Computed values

With ωB97M-V/SMD//B3LYP-D4, we obtain for Si-H bond oxidation by HO2⁻ in water (Si cluster model Si(SiH3)3-H) (no additional explicit water molecules, 1 M etchant, stepwise oxidation) (remark: this method missed its lab check; with so few waters the separated reactants lie too high, so the etchant seems too reactive) an E_elec(RC) rel. to isolated reactants of -11.1 kJ/mol, an adduct-intermediate electronic energy measured from the reactants at infinite separation of -49.4 kJ/mol and a product complex (PC) electronic energy relative to infinitely separated reactants of -464.2 kJ/mol.
With ωB97M-V/SMD//B3LYP-D4, we obtain for F⁻-mediated splitting of MoO2(OH)-OMoO2OH (MoO3 model cluster) at its Mo–O bond under aqueous conditions (microsolvated with 1 extra explicit H₂O, c(etchant) = 1 mol L⁻¹, new group adds to the metal first) (remark: this method missed its lab check; includes the metal's uptake of water; the metal may hold too few waters; with so few waters the separated reactants lie too high, so the etchant seems too reactive; forms with a further bridge, which can be much lower, were left out) an E_elec(RC) rel. to isolated reactants of -106.4 kJ/mol, an electronic energy of the first transition state (Mo–F bond formation with hydrogen transfer) with respect to the isolated reactants of -98.9 kJ/mol, a relative electronic energy of the intermediate with the bond uncleaved and a new ligand other than water at the metal center (separated reactants = 0) of -146.2 kJ/mol, an E_elec of transition state TS2 (Mo–O cleavage with 2-fold H transfer) relative to the sum of the isolated reactant energies of -90.0 kJ/mol and a product complex (PC) electronic energy relative to infinitely separated reactants of -110.6 kJ/mol.
Calculations on the aqueous cleavage of the Ge-O bond of Ge(GeH3)2(OH)-OGeH3 (a cluster model of germanium's native oxide) by acid hydrolysis with H3O⁺ (3 additional explicit water molecules, 1 M etchant, associative mechanism) with ωB97M-V/SMD//B3LYP-D4 (remark: this method missed its lab check) yield an E_elec(RC) rel. to isolated reactants of -58.4 kJ/mol, an electronic energy of the first transition state (Ge-O bond formation) relative to the separated reactants of -40.6 kJ/mol, an adduct-intermediate electronic energy measured from the reactants at infinite separation of -49.6 kJ/mol, an electronic energy ΔEel of the second TS (H transfer with rupture of the Ge–O bond) referenced to the infinitely separated reactants of -30.0 kJ/mol and a product complex (PC) electronic energy relative to infinitely separated reactants of -53.8 kJ/mol.
With ωB97M-V/SMD//B3LYP-D4, we obtain for the aqueous cleavage of the Sn-O bond of Sn(OH)-OSnOH (a cluster model of SnO) by HCl (3 further explicit waters, etchant at 1 mol/L, its parts already together, a path on which the metal first binds the new group) (remark: this method missed its lab check; includes the metal's uptake of water; the metal may hold too few waters; forms with a further bridge, which can be much lower, were left out) an E_elec(RC) rel. to isolated reactants of -182.8 kJ/mol, an electronic energy of the first transition state relative to the separated reactants (Sn-Cl forms, Sn-O breaks and H transfer) of -162.0 kJ/mol, a relative electronic energy of the intermediate with the bond uncleaved and a new ligand other than water at the metal center (separated reactants = 0) of -190.2 kJ/mol and a product complex (PC) electronic energy relative to infinitely separated reactants of -170.6 kJ/mol.
With ωB97M-V/SMD//B3LYP-D4, we obtain for Si-O bond cleavage in Si(OSiH3)3-OH by H2O(aq) aided by AcOH, with Si(OSiH3)3-OH as a model cluster for SiO2 (3 additional explicit water molecules, 1 M etchant, associative mechanism) (remark: this method missed its lab check) an E_elec(RC) rel. to isolated reactants of -48.5 kJ/mol, an electronic energy of the first transition state (Si-O bond formation) relative to the separated reactants of -12.3 kJ/mol, an adduct-intermediate electronic energy measured from the reactants at infinite separation of -17.2 kJ/mol, an E_elec of transition state TS2 (Si–O cleavage with 2-fold H transfer) relative to the sum of the isolated reactant energies of 16.4 kJ/mol and a product complex (PC) electronic energy relative to infinitely separated reactants of -47.1 kJ/mol.
Calculations on the aqueous cleavage of the Si-C bond of Si(OH)F2-CH2SiH3 (a cluster model of SiC or SiCO) by water (helped by NH3) (3 additional explicit water molecules, 1 M etchant, associative mechanism) with ωB97M-V/SMD//B3LYP-D4 (remark: this method missed its lab check) yield an E_elec(RC) rel. to isolated reactants of -60.7 kJ/mol, an electronic energy of the first transition state (Si–O bond formation with hydrogen transfer) with respect to the isolated reactants of -21.2 kJ/mol, an adduct-intermediate electronic energy measured from the reactants at infinite separation of -82.6 kJ/mol, an electronic energy ΔEel of the second TS (H transfer with rupture of the Si–C bond) referenced to the infinitely separated reactants of 68.0 kJ/mol and a product complex (PC) electronic energy relative to infinitely separated reactants of -163.7 kJ/mol.
With ωB97M-V/SMD//B3LYP-D4, we obtain for HF-mediated Si–Ge bond scission in the SiGe model cluster SiH2(GeH3)-GeH3 in water (4 additional explicit water molecules, 1 M etchant, associative mechanism) (remark: this method missed its lab check) an E_elec(RC) rel. to isolated reactants of -26.2 kJ/mol, a ΔEel(separated reactants → TS1, Si–F formation + 2 H transfers) of 27.6 kJ/mol, an electronic energy of the first intermediate (adduct) relative to the separated reactants of 12.5 kJ/mol, an electronic energy of the silicon–germanium bond cleavage transition state (TS2) referenced to the infinitely separated reactants of 38.2 kJ/mol, an electronic energy of TS3 (H transfer) relative to the separated reactants of 40.8 kJ/mol and a product complex (PC) electronic energy relative to infinitely separated reactants of -88.7 kJ/mol.
With ωB97M-V/SMD//B3LYP-D4, we obtain for cleavage of the Ti–O bond of Ti(OH)3–OSi(OH)3, a molecular model of titanium silicate, by HF together with H3O⁺ in water (explicit solvation by 3 extra waters, 1 molar etchant in preassociated form, bond from metal to entering group formed first) (remark: this method missed its lab check; includes the metal's uptake of water; the metal may hold too few waters; forms with a further bridge, which can be much lower, were left out) an E_elec(RC) rel. to isolated reactants of -117.5 kJ/mol, an electronic energy ΔE of intermediate 1 (bond unbroken, new ligand other than H₂O on the metal centre) with respect to the free reactants of -158.8 kJ/mol, an electronic energy change from separated reactants to the second intermediate, in which the metal has gained a ligand other than water and the bond is still intact of -136.7 kJ/mol, an E_elec(TS3, Ti–O cleavage) − ΣE_elec(isolated reactants) of -118.3 kJ/mol and a product complex (PC) electronic energy relative to infinitely separated reactants of -130.5 kJ/mol.
Calculations on the aqueous cleavage of the Si-O bond of Si(OH)3-OH by water (helped by ethylenediamine) (3 additional explicit water molecules, 1 M etchant, associative mechanism) with ωB97M-V/SMD//B3LYP-D4 (remark: this method missed its lab check) yield an E_elec(RC) rel. to isolated reactants of -66.6 kJ/mol, an electronic energy of the first transition state (Si–O bond formation with hydrogen transfer) with respect to the isolated reactants of -12.7 kJ/mol, an adduct-intermediate electronic energy measured from the reactants at infinite separation of -45.9 kJ/mol, an E_elec of transition state TS2 (Si–O cleavage with 2-fold H transfer) relative to the sum of the isolated reactant energies of -11.1 kJ/mol and a product complex (PC) electronic energy relative to infinitely separated reactants of -62.6 kJ/mol.
Calculations on the reaction of F⁻(aq) with the low-k SiOCH model cluster Si(OH)3-CH3 that breaks the Si–C bond (1 extra explicit H2O, etchant concentration 1 mol/L, stepwise via adduct) with ωB97M-V/SMD//B3LYP-D4 (remark: this method missed its lab check; with so few waters the separated reactants lie too high, so the etchant seems too reactive) yield an E_elec(RC) rel. to isolated reactants of -58.9 kJ/mol, an electronic energy of the first transition state (Si-F bond formation) relative to the separated reactants of -34.0 kJ/mol, an adduct-intermediate electronic energy measured from the reactants at infinite separation of -42.2 kJ/mol, an E_elec of transition state TS2 (Si–C cleavage with 2-fold H transfer) relative to the sum of the isolated reactant energies of 78.3 kJ/mol and a product complex (PC) electronic energy relative to infinitely separated reactants of -142.9 kJ/mol.
Calculations on H3PO4-promoted Si–N hydrolysis of the silicon nitride model cluster SiF3-NHSi(OH)3 in water (3 additional explicit water molecules, 1 M etchant, associative mechanism) with ωB97M-V/SMD//B3LYP-D4 (remark: this method missed its lab check) yield an E_elec(RC) rel. to isolated reactants of -49.9 kJ/mol, an electronic energy of the first transition state (Si-O bond formation) relative to the separated reactants of -44.1 kJ/mol, an electronic energy of the first intermediate (adduct) relative to the separated reactants of -60.1 kJ/mol, a ΔE_elec of the H-transfer transition state TS2 vs. separated reactants of -46.3 kJ/mol, an E_elec rel. to isolated reactants (2nd intermediate, adduct) of -91.2 kJ/mol and an electronic energy of the third transition state (formation of the Si–O bond) with respect to the isolated reactants of -76.5 kJ/mol.
Calculations on the aqueous-phase Si–O bond cleavage of Si(NH2)3–OSiH3 (silicon oxynitride cluster) by HF2⁻ in the presence of NH4⁺ (3 extra explicit H2O, [preassociated etchant] = 1 M, associative mechanism) with ωB97M-V/SMD//B3LYP-D4 (remark: this method missed its lab check) yield an E_elec(RC) rel. to isolated reactants of -52.7 kJ/mol, an electronic energy of the first transition state (Si-F bond formation) relative to the separated reactants of -46.1 kJ/mol, an electronic energy of the first intermediate (adduct) relative to the separated reactants of -107.1 kJ/mol, a ΔE_elec of the H-transfer transition state TS2 vs. separated reactants of -83.8 kJ/mol, an E_elec rel. to isolated reactants (2nd intermediate, adduct) of -102.8 kJ/mol and a relative electronic energy of the third saddle point, Si-O bond forming and one H transfer, referenced to the infinitely separated reactants of -71.8 kJ/mol.
With ωB97M-V/SMD//B3LYP-D4, we obtain for the Si–F bond-breaking reaction in the aqueous acid hydrolysis of Si(OH)3-F by H3O⁺ (1 extra explicit H2O, etchant concentration 1 mol/L, stepwise via adduct) (remark: this method missed its lab check; with so few waters the separated reactants lie too high, so the etchant seems too reactive) an E_elec(RC) rel. to isolated reactants of -30.6 kJ/mol, an electronic energy of the first transition state (Si-O bond formation) relative to the separated reactants of 5.8 kJ/mol, an adduct-intermediate electronic energy measured from the reactants at infinite separation of -4.8 kJ/mol, an electronic energy ΔEel of the second TS (H transfer with rupture of the Si–F bond) referenced to the infinitely separated reactants of 57.9 kJ/mol and a product complex (PC) electronic energy relative to infinitely separated reactants of 15.5 kJ/mol.
Calculations on rupture of the Zr–O linkage of Zr(OH)3-OZr(OH)3 (a molecular model of ZrO2) in water on attack by HO2⁻ (whose O–O linkage stays intact) (3 added explicit waters, c(etchant) = 1 mol/L, via initial addition of the new group to the metal) with ωB97M-V/SMD//B3LYP-D4 (remark: this method missed its lab check; includes the metal's uptake of water; the metal may hold too few waters; forms with a further bridge, which can be much lower, were left out) yield an E_elec(RC) rel. to isolated reactants of -174.8 kJ/mol, an electronic energy of the first transition state (Zr-O bond formation) relative to the separated reactants of -163.7 kJ/mol, an electronic energy ΔE of intermediate 1 (bond unbroken, new ligand other than H₂O on the metal centre) with respect to the free reactants of -187.3 kJ/mol, a ΔE_elec of the H-transfer transition state TS2 vs. separated reactants of -184.1 kJ/mol, an electronic energy change from separated reactants to the second intermediate, in which the metal has gained a ligand other than water and the bond is still intact of -199.6 kJ/mol and an electronic energy of TS3 (H transfer) relative to the separated reactants of -180.6 kJ/mol.
With ωB97M-V/SMD//B3LYP-D4, we obtain for Al-P bond oxidation in an aqueous medium with Br2 as the oxidizing agent (AlP represented by an AlCl2(H2O)-PH2 cluster) (with 3 extra water molecules treated explicitly, 1 mol L⁻¹ etchant, oxidation via a multistep mechanism) (remark: this method missed its lab check; includes the metal's uptake of water; the metal may hold too few waters) an E_elec(RC) rel. to isolated reactants of -60.1 kJ/mol, an electronic energy of the intermediate relative to the separated reactants (with the bond whole and no new group other than water on the metal after the oxidant has split) of -327.4 kJ/mol, an electronic energy of the aluminum–phosphorus bond cleavage transition state (TS2) referenced to the infinitely separated reactants of -319.3 kJ/mol and a product complex (PC) electronic energy relative to infinitely separated reactants of -354.3 kJ/mol.
With ωB97M-V/SMD//B3LYP-D4, we obtain for the aqueous cleavage of the Si-Si bond of SiH2-Si on an edge of a ten-atom cage cut from silicon and capped with H, as on a (100) face (a cluster model of silicon) by acid hydrolysis with H3O⁺ (3 further explicit waters, etchant at 1 mol/L, direct path with no adduct) (remark: this method missed its lab check; probably too high, as the hydronium must stay beside the bond) an E_elec(RC) rel. to isolated reactants of -22.5 kJ/mol, an electronic energy of the transition state relative to the separated reactants (Si-O forms, Si-Si breaks and 2 H transfers) of 121.4 kJ/mol and a product complex (PC) electronic energy relative to infinitely separated reactants of -55.0 kJ/mol.
Calculations on the solution-phase Si-Si bond oxidation of Si(SiH3)(OH)2-SiH3 (Si cluster model, oxidizer: H2O2, solvent: water) (with 2 extra water molecules treated explicitly, 1 mol L⁻¹ etchant, oxidation via a multistep mechanism) with ωB97M-V/SMD//B3LYP-D4 (remark: this method missed its lab check) yield an E_elec(RC) rel. to isolated reactants of -37.6 kJ/mol, a ΔEel(separated reactants → TS1, Si–O formation + 2 H transfers) of 23.5 kJ/mol, an electronic energy of the first intermediate (adduct) relative to the separated reactants of 21.5 kJ/mol, a ΔE_elec of the H-transfer transition state TS2 vs. separated reactants of 22.3 kJ/mol, an E_elec rel. to isolated reactants (2nd intermediate, adduct) of -6.7 kJ/mol and an electronic energy of the third transition state relative to the separated reactants (Si-O forms, Si-Si breaks, O-O breaks and H transfer) of 30.1 kJ/mol.
Calculations on the aqueous cleavage of the Ge-Se bond of GeH2(OH)-SeGeH3 (a cluster model of GeSe) by HBr (3 further explicit waters, etchant at 1 mol/L, its parts already together, direct path with no adduct) with ωB97M-V/SMD//B3LYP-D4 (remark: this method missed its lab check) yield an E_elec(RC) rel. to isolated reactants of -46.2 kJ/mol and a product complex (PC) electronic energy relative to infinitely separated reactants of -5.0 kJ/mol.
With ωB97M-V/SMD//B3LYP-D4, we obtain for Si–N bond cleavage in SiH3–NHSiH3 (cluster model of H-rich nitride or polysilazane) by H3PO4 in aqueous solution (3 additional explicit water molecules, 1 M etchant, associative mechanism) (remark: this method missed its lab check) an E_elec(RC) rel. to isolated reactants of -27.7 kJ/mol, an adduct-intermediate electronic energy measured from the reactants at infinite separation of -66.6 kJ/mol, an electronic energy of the silicon–nitrogen bond cleavage transition state (TS2) referenced to the infinitely separated reactants of -51.4 kJ/mol and a product complex (PC) electronic energy relative to infinitely separated reactants of -87.9 kJ/mol.
Calculations on the aqueous cleavage of the Ti-O bond of Ti(OH)3-OTi(OH)3 (a cluster model of TiO2) by water (3 further explicit waters, in pure water, hydrolysis) with ωB97M-V/SMD//B3LYP-D4 (remark: this method missed its lab check; includes the metal's uptake of water; the metal may hold too few waters; forms with a further bridge, which can be much lower, were left out) yield an E_elec(RC) rel. to isolated reactants of -74.2 kJ/mol, a TS electronic energy relative to free reactants (Ti-O bond breaking) of -41.1 kJ/mol and a product complex (PC) electronic energy relative to infinitely separated reactants of -45.5 kJ/mol.
Calculations on the aqueous cleavage of the Si-O bond of SiF3-OHf(OH)3 (a cluster model of a silicate of Hf) by F⁻ (3 further explicit waters, etchant at 1 mol/L, associative path) with ωB97M-V/SMD//B3LYP-D4 (remark: this method missed its lab check; includes the metal's uptake of water; the metal may hold too few waters; forms with a further bridge, which can be much lower, were left out) yield an E_elec(RC) rel. to isolated reactants of -125.1 kJ/mol, an electronic energy of the first transition state (Si-F bond formation) relative to the separated reactants of -124.1 kJ/mol, an electronic energy of the first intermediate (adduct) relative to the separated reactants of -154.9 kJ/mol, an electronic energy ΔE of the second TS (transfer of 2 H) measured from the separated reactants of -96.1 kJ/mol, an E_elec rel. to isolated reactants (2nd intermediate, adduct) of -129.6 kJ/mol and a relative electronic energy of the third saddle point, Si-O bond forming and one H transfer, referenced to the infinitely separated reactants of -113.0 kJ/mol.
With ωB97M-V/SMD//B3LYP-D4, we obtain for the breaking of the Si-O bond in a cluster model of SiO2, Si(OSiH3)(OH)2-OSiH3, on reaction with OH⁻ in the aqueous phase (2 additional explicit water molecules, 1 M etchant, associative mechanism) (remark: this method missed its lab check) an E_elec(RC) rel. to isolated reactants of -93.4 kJ/mol, an electronic energy of the first transition state (Si–O bond formation with hydrogen transfer) with respect to the isolated reactants of -45.0 kJ/mol, an adduct-intermediate electronic energy measured from the reactants at infinite separation of -92.4 kJ/mol, an electronic energy of the silicon–oxygen bond cleavage transition state (TS2) referenced to the infinitely separated reactants of -57.8 kJ/mol and a product complex (PC) electronic energy relative to infinitely separated reactants of -95.3 kJ/mol.
Calculations on H3PO4-mediated Zn–Se bond scission in the ZnSe model cluster Zn(OH)(H2O)2-SeH in water (3 added explicit waters, c(etchant) = 1 mol/L, via initial addition of the new group to the metal) with ωB97M-V/SMD//B3LYP-D4 (remark: this method missed its lab check; includes the metal's uptake of water; the metal may hold too few waters) yield an E_elec(RC) rel. to isolated reactants of -128.7 kJ/mol, an electronic energy of the first transition state (Zn-O bond formation) relative to the separated reactants of -109.1 kJ/mol, a relative electronic energy of the intermediate with the bond uncleaved and a new ligand other than water at the metal center (separated reactants = 0) of -133.7 kJ/mol, an electronic energy of the zinc–selenium bond cleavage transition state (TS2) referenced to the infinitely separated reactants of -82.1 kJ/mol and a product complex (PC) electronic energy relative to infinitely separated reactants of -101.6 kJ/mol.
Calculations on the aqueous cleavage of the Sn-O bond of Sn(OH)3-OZn(OH)(H2O)2 (a cluster model of an oxide of In, Ga, Zn or Sn, such as IGZO or ITO) by acid hydrolysis with H3O⁺ (reactants plus 3 explicit H2O, etchant conc. 1 M, hydrolysis route) with ωB97M-V/SMD//B3LYP-D4 (remark: this method missed its lab check; includes the metal's uptake of water; the metal may hold too few waters; forms with a further bridge, which can be much lower, were left out) yield an E_elec(RC) rel. to isolated reactants of -202.4 kJ/mol and an electronic energy of the transition state relative to the separated reactants (Sn-O breaks and H transfer) of -146.3 kJ/mol.
Calculations on the Si(SiH3)2(OH)-H cluster (silicon model) with its Si-H bond oxidized by H2O2 and HCl in aqueous solution (extra explicit H2O: 3, etchant: 1 M and preassociated, oxidation: multistep) with ωB97M-V/SMD//B3LYP-D4 (remark: this method missed its lab check) yield an E_elec(RC) rel. to isolated reactants of -41.6 kJ/mol, an electronic energy of the first transition state (Si–O bond formation with hydrogen transfer) with respect to the isolated reactants of -7.2 kJ/mol, an electronic energy of the first intermediate (adduct) relative to the separated reactants of -15.9 kJ/mol, a ΔE_elec of the H-transfer transition state TS2 vs. separated reactants of -0.8 kJ/mol, an E_elec rel. to isolated reactants (2nd intermediate, adduct) of -12.5 kJ/mol and an electronic energy of the third transition state relative to the separated reactants (H-O forms, Si-H breaks, O-O breaks and 3 H transfers) of 63.5 kJ/mol.
With ωB97M-V/SMD//B3LYP-D4, we obtain for the splitting of the Si–N linkage of Si(NHSiH3)2(NH2)-NHSiH3 (a molecular model of silicon nitride) by a pair of HF molecules in aqueous media (3 extra explicit H2O, [preassociated etchant] = 1 M, associative mechanism) (remark: this method missed its lab check) an E_elec(RC) rel. to isolated reactants of -78.1 kJ/mol, an electronic energy of the first transition state (Si–F bond formation with hydrogen transfer) with respect to the isolated reactants of -62.6 kJ/mol, an electronic energy of the first intermediate (adduct) relative to the separated reactants of -121.5 kJ/mol, an electronic energy ΔE of the second TS (transfer of 2 H) measured from the separated reactants of -102.6 kJ/mol, an E_elec rel. to isolated reactants (2nd intermediate, adduct) of -133.8 kJ/mol and an E_elec(TS3, Si–N cleavage) − ΣE_elec(isolated reactants) of -91.9 kJ/mol.
Calculations on Si-Si cleavage by HF2⁻(aq) in silicon modeled as the SiH3-SiH3 cluster (6 more waters included explicitly, 1 mol dm⁻³ etchant, proceeds directly with no adduct) with ωB97M-V/SMD//B3LYP-D4 (remark: this method missed its lab check) yield an E_elec(RC) rel. to isolated reactants of -6.3 kJ/mol, an electronic energy of the transition state relative to the separated reactants (Si-F forms, Si-Si breaks and 2 H transfers) of 71.9 kJ/mol and a product complex (PC) electronic energy relative to infinitely separated reactants of -114.3 kJ/mol.
Calculations on Ti-N scission by HCl at an oxidized Ti nitride surface (aqueous, cluster model TiF3-NH2) (explicit solvation by 3 extra waters, 1 molar etchant in preassociated form, bond from metal to entering group formed first) with ωB97M-V/SMD//B3LYP-D4 (remark: this method missed its lab check; includes the metal's uptake of water; the metal may hold too few waters) yield an E_elec(RC) rel. to isolated reactants of -178.6 kJ/mol, an electronic energy of the first transition state (Ti–Cl bond formation with hydrogen transfer) with respect to the isolated reactants of -121.8 kJ/mol, a relative electronic energy of the intermediate with the bond uncleaved and a new ligand other than water at the metal center (separated reactants = 0) of -179.0 kJ/mol, an electronic energy of the titanium–nitrogen bond cleavage transition state (TS2) referenced to the infinitely separated reactants of -107.5 kJ/mol and a product complex (PC) electronic energy relative to infinitely separated reactants of -195.9 kJ/mol.
Calculations on the aqueous cleavage of the Si-O bond of SiF-O at a corner of the cube Si8O12, whose other corners bear H (a cluster model of SiO2) by water (helped by H3PO4) (3 additional explicit water molecules, 1 M etchant, associative mechanism) with ωB97M-V/SMD//B3LYP-D4 (remark: this method missed its lab check) yield an E_elec(RC) rel. to isolated reactants of -35.2 kJ/mol, an electronic energy of the first transition state (Si–O bond formation with hydrogen transfer) with respect to the isolated reactants of 11.0 kJ/mol, an adduct-intermediate electronic energy measured from the reactants at infinite separation of -4.7 kJ/mol, an E_elec of transition state TS2 (Si–O cleavage with 2-fold H transfer) relative to the sum of the isolated reactant energies of 15.6 kJ/mol and a product complex (PC) electronic energy relative to infinitely separated reactants of -34.2 kJ/mol.
With ωB97M-V/SMD//B3LYP-D4, we obtain for rupture of the silicon–oxygen bond of the low-k organosilicate model compound Si(CH3)(OH)2-OSiH3 by the OH⁻ anion in an aqueous medium (1 M etchant, no further explicit water, associative path) (remark: this method missed its lab check; with so few waters the separated reactants lie too high, so the etchant seems too reactive) an E_elec(RC) rel. to isolated reactants of -80.5 kJ/mol, an electronic energy of the first transition state (Si-O bond formation) relative to the separated reactants of -29.3 kJ/mol, an adduct-intermediate electronic energy measured from the reactants at infinite separation of -67.1 kJ/mol, an electronic energy of the silicon–oxygen bond cleavage transition state (TS2) referenced to the infinitely separated reactants of -54.5 kJ/mol and a product complex (PC) electronic energy relative to infinitely separated reactants of -81.6 kJ/mol.
Calculations on Si-Si bond cleavage in SiH(SiH3)2-SiH3 (a cluster model of silicon) by F⁻ in aqueous solution (1 M etchant, no further explicit water, associative path) with ωB97M-V/SMD//B3LYP-D4 (remark: this method missed its lab check; with so few waters the separated reactants lie too high, so the etchant seems too reactive) yield an E_elec(RC) rel. to isolated reactants of -33.4 kJ/mol, an electronic energy of the first transition state (Si-F bond formation) relative to the separated reactants of -29.1 kJ/mol, an adduct-intermediate electronic energy measured from the reactants at infinite separation of -49.6 kJ/mol and a product complex (PC) electronic energy relative to infinitely separated reactants of 1.0 kJ/mol.
With ωB97M-V/SMD//B3LYP-D4, we obtain for neutral Si–N hydrolysis of Si(OH)3-NHSiH3 (Si3N4 cluster model) in water (1 further explicit water, in pure water, associative path) (remark: this method missed its lab check) an E_elec(RC) rel. to isolated reactants of -34.7 kJ/mol, a ΔEel(separated reactants → TS1, Si–O formation + 2 H transfers) of 48.0 kJ/mol, an adduct-intermediate electronic energy measured from the reactants at infinite separation of -34.8 kJ/mol, an electronic energy of the silicon–nitrogen bond cleavage transition state (TS2) referenced to the infinitely separated reactants of -26.7 kJ/mol and a product complex (PC) electronic energy relative to infinitely separated reactants of -59.2 kJ/mol.